Calculated properties

Q: What does r2SCAN+U+rVV10 give for haydeeite (Cu3Mg(OH)6Cl2) (remark: the magnetic order is undecided)?
A: The magnetic moment is 0.17 μB/atom.

Task: estimate the r2SCAN+rVV10 result for trigonal CsCa2NH2 in P-3m1, no. 164.
Answer: magnetic moment 0.00 μB/atom

Q: What does r2SCAN+U give for trigonal Ca5ZnFe6Te6O36 in P3, no. 143 (remark: the magnetic order is undecided)?
A: The magnetic moment is 0.44 μB/atom.

Q: What does r²SCAN give for cubic K3CuS2 in I4132, no. 214?
A: The magnetic moment is 0.00 μB/atom.